Cd2SeBr2 [R-3m, No. 166] | r2SCAN+rVV10 | density: 5.87 g/cm³ | energy above competing phases: 24 meV/atom | cohesive energy: 2.56 eV/atom
L12 zirconium trialuminide | PBEsol | density: 4.24 g/cm³ | states at Fermi level: 0.44 per eV per atom; vs lab value: ZrAl3 (tetragonal, I4/mmm): density 4.1 g/cm³
KPt3(CN)7 [Ama2] | r2SCAN | density: 3.95 g/cm³ | energy above competing phases: 149 meV/atom | cohesive energy: 5.76 eV/atom
Sn4O(PO4)2 [I-4, No. 82] | r2SCAN+rVV10 | density: 4.69 g/cm³ | energy above competing phases: 78 meV/atom | cohesive energy: 4.99 eV/atom
Li7Pb5 [P4/mmm, No. 123] | r2SCAN | density: 7.10 g/cm³ | energy above competing phases: 17 meV/atom | cohesive energy: 2.42 eV/atom | states at Fermi level: 0.35 per eV per atom
CaGaAl [P-6m2, No. 187] | PBEsol | density: 3.55 g/cm³ | states at Fermi level: 0.43 per eV per atom
NaBiTi2O6 [Amm2] | r2SCAN | density: 5.89 g/cm³ | cohesive energy: 5.63 eV/atom; vs lab value: Na0.5Bi0.5TiO3 (alloy, rhombohedral perovskite, R3c): density 6.01 g/cm³ (ceramic, X-ray density, powder XRD Rietveld)
BaSr2Ge2N2 [P2_1/m, No. 11] | r2SCAN+rVV10 | density: 4.94 g/cm³ | energy above competing phases: 31 meV/atom | cohesive energy: 4.22 eV/atom | states at Fermi level: 0.17 per eV per atom
NaW2O6 [P4/m, No. 83] | r2SCAN | density: 7.07 g/cm³ | energy above competing phases: 22 meV/atom | cohesive energy: 6.10 eV/atom | states at Fermi level: 0.19 per eV per atom
La3Sb [P63/mmc] | r2SCAN | density: 7.06 g/cm³ | cohesive energy: 4.25 eV/atom | states at Fermi level: 1.33 per eV per atom
K3AsSe3 [P2_13, No. 198] | r2SCAN+rVV10 | density: 3.18 g/cm³ | energy above competing phases: -49 meV/atom | cohesive energy: 3.06 eV/atom
ScP3O8F2 [P1] | r2SCAN | density: 2.14 g/cm³ | cohesive energy: 5.53 eV/atom
Sc3FeC4 [Immm, No. 71] | r2SCAN | density: 4.41 g/cm³ | states at Fermi level: 0.40 per eV per atom
CuBeP [P6_3mc, No. 186] | HSE06 | density: 4.30 g/cm³
Li2NiGe2 [I41/amd] | r2SCAN | density: 5.08 g/cm³ | energy above competing phases: 20 meV/atom | cohesive energy: 3.44 eV/atom | states at Fermi level: 0.37 per eV per atom
Nb2NF7 [Ima2, No. 46] | r2SCAN+D4 | density: 3.77 g/cm³ | energy above competing phases: 35 meV/atom